{"formula": "Co3Ga3Ge", "sg": "R-3m, rhombohedral", "case": "neutral point defect Ga_Co, 28 atoms/cell", "xc": "PBEsol+DMFT", "highest long-lived on-site d-electron moment in the paramagnetic (PM) phase [μB]": 0.252, "maximum short-time (τ = 0) d-shell moment [μB]": 1.361}
{"formula": "MoNiCu", "sg": "P-6m2, hexagonal", "case": "(11-20) surface, film 10.2 angstroms in thickness", "xc": "DFT-LDA", "electronic DOS in a window of about ±0.2 eV centered on the Fermi energy [states/eV per atom]": 1.010}